DFT results

| Formula | System | Functional | Remark | Height above the adsorbate-free surface's top heavy atom [Å] |
|---|---|---|---|---|
| bare Mo(110) surface | F atom (bonded to C; F-C 1.38 Å; one of 3 alike) of intact adsorbed hexafluoroacetylacetone (enol), adsorbed at a surface density of 0.89 × 10¹⁴ per cm² | r2SCAN+rVV10 | - | 2.6 |
| Si(100)-(2×1):Cl with Cl–Si–Si–Cl dimers | N atom (in C2H6N; bonded to 2 C, and to Si of the surface; N-C 1.48 to 1.49 Å, N-surface Si 1.82 Å) of reacted Sn(NMe2)4 (split into C4H12Cl2N2Sn (with Cl2 from the slab, with no bond to the surface) and 2 × C2H6N (on Si)), adsorbed at a surface density of 0.85 × 10¹⁴ per cm² | r2SCAN+rVV10 | other products may be lower | -0.1 |
| bare Ir(111) surface | C atom (bonded to O and 2 C, and to Ir of the surface; C-O 1.40 Å, C-C 1.49 to 1.51 Å, C-surface Ir 2.18 Å) of intact adsorbed acetylacetone (enol), adsorbed at a surface density of 0.98 × 10¹⁴ per cm² | r2SCAN+rVV10 | - | 2.1 |
| bare Cu(111) surface | F atom (bonded to Mo; F-Mo 1.86 Å) of intact adsorbed MoF6, adsorbed at a surface density of 1.14 × 10¹⁴ per cm² | r2SCAN+rVV10 | - | 4.5 |
| a-Al2O3 (7.2 OH/nm²) | F atom (in a molecule with no bond to the surface; bonded to S; F-S 1.55 Å; one of 2 alike) of intact adsorbed SF4, adsorbed at a surface density of 0.90 × 10¹⁴ per cm² | r2SCAN+rVV10 | one small patch, and a learned potential made the glass; the surface is metastable, as it has a lower form; partly dissociated, with a bond stretched by over 18%; at best metastable, as a reacted form is lower | 1.2 |
| α-cristobalite SiO2(101) slab with single (Q3) silanols at a coverage of 4.9 nm⁻² | F atom (in ClF2; bonded to Cl; F-Cl 1.77 Å) of reacted ClF3 (split into ClF2HO (with OH from the slab, with no bond to the surface) and F (on Si)), adsorbed at a surface density of 0.61 × 10¹⁴ per cm² | r2SCAN+rVV10 | other products may be lower | 3.4 |
| clean NiAl(110) | F atom (bonded to Mo; F-Mo 1.85 Å) of intact adsorbed MoF6, adsorbed at a surface density of 1.08 × 10¹⁴ per cm² | r2SCAN+rVV10 | partly dissociated, with a bond stretched by over 18% | 2.8 |
| bare m-HfO2(-111) surface | F atom (in F5W; bonded to W; F-W 1.86 Å; one of 2 alike) of reacted WF6 (split into F5W (on Hf and O) and F (on Hf)), adsorbed at a surface density of 0.76 × 10¹⁴ per cm² | r2SCAN+rVV10 | other products may be lower | 2.8 |